First-principles data

| Formula | Space group | Theory | Volume [Å³ per atom] |
|---|---|---|---|
| As$_{2}$MgZn$_{2}$ | P$\bar{3}$m1 | r2SCAN meta-GGA | 19 |
| BaRh$_{2}$Sb$_{2}$ | C2/c | r2SCAN+rVV10 | 25 |
| B$_{4}$Li | I4$_{1}$/amd | r2SCAN meta-GGA | 8 |
| Li13InNb14O28 | R3 | r2SCAN meta-GGA | 10 |
| RhVO$_{4}$ (rhodium vanadate) | P$\bar{4}$2$_{1}$m | r2SCAN meta-GGA | 10 |
| tetragonal Ag2 Cu1 Ta1 Te4 | P-42m, #111 | r2SCAN meta-GGA | 31 |
| Y6Ge5Te | Cmcm | r2SCAN meta-GGA | 24 |
| As$_{3}$GaO$_{9}$ | P2$_{1}$/c | r2SCAN meta-GGA | 15 |
| NaAcN2H2 | Cm | r2SCAN meta-GGA | 14 |
| AlGe$_{2}$Pd$_{2}$ | P$\bar{3}$m1 | r2SCAN meta-GGA | 17 |
| Ba$_{2}$HfO$_{6}$Os | Fm$\bar{3}$m | DFT (PBEsol) | 13 |
| AlGaMgN$_{4}$Sn | I$\bar{4}$ | r2SCAN meta-GGA | 12 |
| SmTaON$_{2}$ (samarium tantalum oxynitride) | Pmn2$_{1}$ | r2SCAN meta-GGA | 13 |
| FPb$_{26}$RbSe$_{26}$ | I4mm | HSEsol | 28 |
| KC$_{3}$ON$_{4}$H | P2$_{1}$/c | r2SCAN meta-GGA | 12 |
| As$_{4}$Ba$_{3}$Cu$_{6}$Mg$_{6}$P$_{8}$Sr$_{6}$ | C2/m | HSE06 hybrid DFT | 23 |